Simulation summary

tetragonal As1 B2 P1 (1 0 0) (space group P-4m2) (terminated by BAs over BP, from the bulk band edges) was studied in HSE06, where its VBM depth below vacuum equals 5.6 eV.

An O substitutional on Br (OBr) in tetragonal copper aluminum bromide CuAlBr4 (space group P-42c) was studied in r2SCAN+rVV10 with HSE06 band edges, where its E(+/0) - E_VBM equals 0.37 eV, its E_CBM - E(+/0) equals 3.61 eV, its E(0/−) - E_VBM equals 1.63 eV and its E_CBM - E(0/−) equals 2.36 eV.

orthorhombic calcium bismuth oxide CaBi2O5 (0 0 1) (space group Cmcm) (terminated by half a plane of CaO over O) was studied in r²SCAN, where its direction-averaged surface stress (tensile positive) equals -0.5 N/m.

Within r2SCAN+rVV10 with HSE06 band edges, a Se vacancy (VSe) in triclinic Dy1 P1 S1 Se3 (space group P-1) (Wyckoff site 2i, x = 0.07, y = 0.04, z = 0.73) (remark: further charges may be stable) is found to have a zero-phonon line energy E_ZPL for capture of an electron by the defect with charge +1 of 1.65 eV, a Franck–Condon shift for electron capture at charge +1 of 0.53 eV, a mean phonon energy of the q → q − 1 electron-capture transition with q = +1 of 27 meV, a lower limit on the Huang–Rhys factor for electron capture by a center of charge +1 of 19.5, a classical energy barrier to non-radiative electron capture by the defect in charge state +1 of 0.58 eV and an emission peak energy for radiative electron capture in charge state +1 of 1.11 eV.

Within DD-RSH-CAM, a Se vacancy (VSe) in monoclinic Ag1 Al1 S1 Se1 (space group Cc) is found to have an E(2+/0) - E_VBM of 1.41 eV, an E_CBM - E(2+/0) of 1.92 eV, an E(0/−) - E_VBM of 2.62 eV, an E_CBM - E(0/−) of 0.70 eV, an E(−/2−) - E_VBM of 3.17 eV and an E_CBM - E(−/2−) of 0.16 eV.

monoclinic C8H10K2N2Zn (1 0 0) (space group C2/c) (terminated by half a plane of K over H) was studied in r2SCAN+rVV10, where its filled surface-state position with respect to the VB maximum equals 0.32 eV and its direction-averaged surface stress (tensile positive) equals -0.1 N/m.

Within r2SCAN with HSE06 band edges, a Sn-on-Ca antisite (SnCa) in cubic calcium tin oxide Ca6SnO8 (space group Fm-3m) (remark: further charges may be stable) is found to have an E(2+/0) - E_VBM of 3.26 eV and an E_CBM - E(2+/0) of 1.65 eV.

cubic gadolinium vanadium oxide Gd2V2O7 (space group Fd-3m) was studied in r²SCAN, where its formation energy per atom equals -3.2 eV atom⁻¹.

Within r2SCAN+rVV10 with HSE06 band edges, a S substitutional on Cl (SCl) in monoclinic C10 Cl8 (space group P21/c) (on the 4e position, fractional coordinates 0.47, 0.5, 0.16) is found to have a zero-phonon line for hole capture in charge state -1 of 1.70 eV, a relaxation energy for hole capture in charge state -1 of 0.07 eV, a vertical emission energy for radiative hole capture by the -1 state of 1.63 eV and a luminescence band width at 300 K for capture of a hole by the defect with charge -1 of 0.15 eV.

Within r²SCAN, monoclinic calcium palladium germanide Ca2Pd6Ge (0 0 1) (space group C2/m) (terminated by 3 Pd over Ca) is found to have a surface energy of 1.0 J/m².

Within HSE06, triclinic bismuth zirconium oxide BiZrO4 (0 1 0) (space group P-1) (terminated by half a plane of O over half a plane of O and Bi, from the bulk band edges) is found to have a VBM depth below vacuum of 6.3 eV.

Within HSE06, a N vacancy (VN) in rhombohedral Al3 N1 O3 (space group R-3m) (remark: further charges may be stable) is found to have an E(3+/2+) - E_VBM of 1.13 eV, an E_CBM - E(3+/2+) of 4.72 eV, an E(2+/+) - E_VBM of 1.56 eV, an E_CBM - E(2+/+) of 4.29 eV, an E(+/0) - E_VBM of 5.15 eV and an E_CBM - E(+/0) of 0.71 eV.

Within r²SCAN, hexagonal ytterbium copper silicide YbCuSi (0001) (space group P63/mmc) (terminated by half a plane of Yb over CuSi) is found to have a sphere-integrated magnetic moment of the topmost ytterbium atoms of 0.03 μB.

Within HSE06, rhombohedral B2 O6 Sr3 (10-11) (space group R-3c) (terminated by O over SrBO, from the bulk band edges) is found to have a VBM depth below vacuum of 4.8 eV.

Within HSE06, the Be-Fe pair (BeGa–FeGa) in gallium nitride GaN is found to have a pairing energy (energy released on pairing) for (Be_Ga-Fe_Ga)• from Be_Ga× + Fe_Ga× + h⁺ of 0.25 eV, a pairing energy (energy released on pairing) for (Be_Ga-Fe_Ga)× from Be_Ga× + Fe_Ga× of 0.23 eV, a pairing energy (energy released on pairing) for (Be_Ga-Fe_Ga)′ from Be_Ga′ + Fe_Ga× of 0.01 eV and a pairing energy (energy released on pairing) for (Be_Ga-Fe_Ga)′′ from Be_Ga′ + Fe_Ga′ of -0.41 eV.

Within HSE06, B20 RuGe (1 1 1) (terminated by Ge over 3 Ru, from the bulk band edges) is found to have a VBM depth below vacuum of 5.0 eV.

Within r2SCAN+rVV10 with HSE06 band edges, a Si substitutional on As (SiAs) in orthorhombic strontium tin arsenide Sr3SnAs4 (space group Pnma) (position 8d, fractional coordinates 0.13, 0.53, 0.96, growth limit with the lowest E_form for this defect) is found to have a defect formation energy of the +1 charge state for E_F at the valence band edge of 1.65 eV, a defect formation energy of the 0 charge state for E_F at the valence band edge of 1.75 eV and a defect formation energy of the -1 charge state for E_F at the valence band edge of 2.05 eV.

Within r2SCAN with HSE06 band edges, O vacancy in Cu2WO4 (space group P-1) (site 2i at 0.49 0.45 0.66) (remark: further charges may be stable) is found to have an E(+/0) - E_VBM of 1.14 eV and an E_CBM - E(+/0) of 1.19 eV.

A neutral Au vacancy in TiAu2 (space group I4/mmm) (Au-rich) was studied in r²SCAN, where its formation energy E_f equals 1.5 eV.

A self-trapped hole in FrSc(SeO4)2 (space group P-3) was studied in r²SCAN, where its energy gain upon self-trapping equals 1.12 eV, its energy level above the valence band maximum equals 2.66 eV and its lattice distortion energy equals 1.54 eV.

Within r²SCAN, the (011) surface of Ag2Cu(NO3)4 (space group P-1) (ending in 2 O over O) is found to have an outward relaxation of surface O atoms relative to the slab center of 0.00 Å.

W on Hf's site next to a vacancy of Hf in monoclinic HfO2 (space group P21/c) was studied in HSE06 (remark: the host may rearrange around W_Hf–v_Hf(+1); the host may rearrange around W_Hf–v_Hf(0); W_Hf–v_Hf can rearrange into a lower defect), where its metastable E(+/0) - E_VBM equals 1.81 eV and its metastable E_CBM - E(+/0) equals 3.88 eV.

high-temperature Ba3Y(BO3)3 (11-20) (terminated by BaO over Ba) was studied in r²SCAN, where its filled surface-state position with respect to the VB maximum equals 0.45 eV and its direction-averaged surface stress (tensile positive) equals 0.8 N/m.

Within r2SCAN+rVV10, rhombohedral C2 Te1 Y4 (space group R-3m) is found to have a formation energy per atom of -0.8 eV atom⁻¹.